DFT results

formula  case  functional  remark  activation energy from the adsorbed reactant [eV]  Ea,rev (from separately adsorbed products) [eV]  ETS(covered) − ETS(clean), both relative to the gas phase [eV]
the reaction BH3* → BH2* + H* on Mo(110) precovered with 6.2 Br per nm²  1.12 nm² cell  optB88-vdW//rev-vdW-DF2  the same calculation in rev-vdW-DF2 missed its lab check on clean surfaces' barriers  0.24  0.48  0.46